Computed values

Q: What does ωB97X-D3(BJ) give for gaseous ZrH2Cl (name: chlorodihydridozirconium) (remark: a structure keeps a stray imaginary mode)?
A: The harmonic wavenumber (mode 2 of 6 in ascending order) is 339 cm-1, the harmonic wavenumber (mode 3 of 6 in ascending order) is 392 cm-1, the harmonic wavenumber (mode 4 of 6 in ascending order) is 661 cm-1, the harmonic wavenumber (mode 5 of 6 in ascending order) is 1630 cm-1 and the harmonic wavenumber (mode 6 of 6 in ascending order) is 1648 cm-1.

Q: What does PBE0-D3(BJ)/SMD//B3LYP-D4 with no outer waters give for the aqueous conversion of [Bi(OH)3] (trigonal pyramidal, singlet) to [Bi(OH)3(H2O)] (seesaw, singlet) (atom balance closed with H2O(liq)) (remark: not checked against measurements)?
A: The standard Gibbs energy change at 25 °C is 9.4 kJ/mol.

Task: estimate the r2SCAN+rVV10//rev-vdW-DF2 result for Me-amd-covered Ni/Si-terminated NiSi(111) (1.54 nm² cell, Me-amd: N,N'-dimethylacetamidinate) (remark: not checked against measurements).
Answer: mean formation energy per adsorbate (0.6 per nm², against CH4(g), NH3(g) and H2(g)) 2.66 eV, mean formation energy per adsorbate (1.3 per nm², against CH4(g), NH3(g) and H2(g)) 2.75 eV, mean formation energy per adsorbate (1.9 per nm², against CH4(g), NH3(g) and H2(g)) 2.78 eV, mean formation energy per adsorbate (2.6 per nm², against CH4(g), NH3(g) and H2(g)) 2.83 eV, mean formation energy per adsorbate (3.2 per nm², against CH4(g), NH3(g) and H2(g)) 3.28 eV and mean formation energy per adsorbate (3.9 per nm², against CH4(g), NH3(g) and H2(g)) 3.58 eV

Task: estimate the LAK on r2SCAN geometries result for Si3Ge (P-4m2) with Ga on 3.12% of the Ge sites (3.8×10²⁰ cm⁻³) (ordered alloy, periodic array of neutral dopants, at the undoped r2SCAN lattice, no spin-orbit coupling) (remark: the same calculation in HSE06 missed its lab check).
Answer: calculated change in the band gap (undoped host with as many holes in jellium) 0.007 eV, optical effective mass (undoped host with as many holes in jellium) 0.340 m_e and unscreened plasma energy (undoped host with as many holes in jellium) 1.24 eV

Task: estimate the HSE result for P-site Si in ZB InP (most stable geometry for each charge state).
Answer: transition level above the valence band top at a hydrostatic volume change of -1.5% (0/-1) 0.170 eV, transition level above the valence band top at a hydrostatic volume change of +1.5% (0/-1) 0.178 eV, transition level above the valence band top at -2% biaxial strain in the (001) plane in the most favourable orientation (0/-1) 0.159 eV, transition level above the valence band top at +2% biaxial strain in the (001) plane in the most favourable orientation (0/-1) 0.118 eV, transition level above the valence band top at -1% strain under uniaxial stress along [110] in the most favourable orientation (0/-1) 0.162 eV and transition level above the valence band top at +1% strain under uniaxial stress along [110] in the most favourable orientation (0/-1) 0.160 eV

Q: What does r2SCAN+rVV10//rev-vdW-DF2 give for BF2 on Rh(211) (remark: the same calculation in rev-vdW-DF2 missed its lab check; the slab's lower magnetic state isn't used)?
A: The formation energy (against HF(g), BH3(g) and H2(g)) is -4.02 eV.

Task: estimate the HSE06 on r2SCAN geometries result for a Ga atom (bonded to 4 O at 1.81 to 1.89 Å) (the higher in coupling of 2 such) in a-InGaZnO (In:Ga:Zn = 1:1:2) (melt-quench model no. 1, without defects) (remark: such values missed their lab check; a learned potential made the glass).
Answer: quadrupole coupling C_Q of ⁷¹Ga 22.2 MHz

Task: estimate the B2GP-PLYP-D3(BJ)//ωB97X-D3(BJ) result for dissociative electron attachment to gas-phase W(NH2)2 forming NH2⁻ and W(NH2) (remark: not checked against measurements; a ground state's spin is unsure).
Answer: thermochemical threshold energy at 0 K 3.32 eV

Task: estimate the optB88-vdW on rev-vdW-DF2 geometries result for an ordered monolayer of the phosphonic acid C4H11O3P (R-PO(OH)2 → RPO3H* + ½ H2, R = butyl) on bare Mo(110) (4.09 molecules per nm², 2 per cell) (remark: not checked against measurements).
Answer: reaction energy per molecule (from the uncoated surface and the gas, negative if favourable) -3.20 eV

Q: What does r²SCAN give for diamond-structure Ge (Fd-3m) in which Sn replaces 0.463% of the atoms (N_Sn = 2.0×10²⁰ cm⁻³) (periodic dopants in the neutral charge state, undoped r2SCAN lattice vectors, spin-orbit effects omitted, bottom of the conduction band taken at L) (remark: not checked against measurements)?
A: The band velocity relative to the undoped band's (corrected for the array's band folding, conduction band, at the level that one electron per dopant would reach) is 1, the spectral weight kept by the unfolded band (conduction band, at the level that one electron per dopant would reach) is 99 %, the share of the band on Sn (conduction band, at the level that one electron per dopant would reach) is 0.3 % and the share of the band on the replaced atom before doping (conduction band, at the level that one electron per dopant would reach) is 0.5 %.

Task: estimate the r2SCAN ΔSCF on r2SCAN+rVV10 geometries result for a Zr atom (bonded to 4 O) of gaseous tetraethoxozirconium (Zr(OEt)4) (gas phase, single molecule) (remark: its lab check passed, but lacked some of these elements; its calibration, in a metal, may not carry over; less sure for a transition metal in a compound).
Answer: core-level Zr 3d5/2 binding energy (from the vacuum level, calibrated to one measured line) 186.72 eV

Task: estimate the LAK result for lanthanum ruthenium boride (LaRu4B4) (space group P42/n, #86) (DFT-r2SCAN optimised crystal structure).
Answer: ballistic conductance per area (across the (001) plane) 0.478 ×10¹⁵ S/m², ballistic conductance per area (across the (100) plane) 0.368 ×10¹⁵ S/m², ballistic conductance per area (across the (110) plane) 0.374 ×10¹⁵ S/m², ballistic conductance per area (across the (101) plane) 0.461 ×10¹⁵ S/m² and ballistic conductance per area (across the (111) plane) 0.445 ×10¹⁵ S/m²

Q: What does r2SCAN+rVV10 give for the band of the symmetric N-H stretch of NH2 bonded to Hf (one mode per cell) at the reacting site after the step N-HfCl3* + NH3 → N-HfCl2(NH2)* + HCl (earlier: HfCl4 binds at N-H and loses Cl as HCl) on (0001) face of beta-Si3N4 carrying 6.0 NH2 sites and 6.0 NH sites per nm² (in-plane cell area of 1.5 nm²) (remark: the product may have lower forms)?
A: The mean length of the stretching bonds is 1.017 Å and the Cartesian force constant between the bond's two atoms (along the bond) is 40.2 eV/Å².

Q: What does HSE give for Zn on a lattice site in diamond cubic Si (charge 0, spin 1, about C3v symmetry, nucleus: Si with 4 Si at 2.33 to 2.36 Å, 3.95 Å from the atom with the most spin, mean of 3 alike) (remark: the ground state is unsure; sensitive to the k-mesh)?
A: The net spin on the atom (in its Voronoi cell) is 0.010 electrons, the net s spin on the atom (in its PAW sphere) is -0.001 electrons, the net p spin on the atom (in its PAW sphere) is 0.002 electrons and the net d spin on the atom (in its PAW sphere) is 0.002 electrons.

Q: What does LAK ΔSCF on r2SCAN geometries give for a Zn atom (neighbours O at 1.94, 2.02, 2.08 and 2.24 Å; H at 1.78 Å; nearest metal Zn at 2.93 Å; 1.78 Å from the defect) at interstitial H (charge -1; as H on metal; nearest metals Zn at 1.8 Å, Ga at 1.8 Å, In at 2.1 Å, In at 2.7 Å and Zn at 3.1 Å) in amorphous InGaZnO4 (remark: not checked against measurements; a learned potential made the glass; usually not the lowest form at this charge; without the cell's charged background, about 0.2 eV higher per unit of positive charge)?
A: The core-level Zn 2p binding-energy shift (relative to its element's mean in the defect-free film) is -0.54 eV.

Task: estimate the PBEsol on HSE06 geometries result for Ti on a lattice site in cubic diamond (C) (charge -1, spin 1/2, about D2d symmetry, nucleus: Ti with 12 C at 1.85 to 2.58 Å, part of the defect and with the most spin).
Answer: net spin on the atom (in its Voronoi cell) 0.594 electrons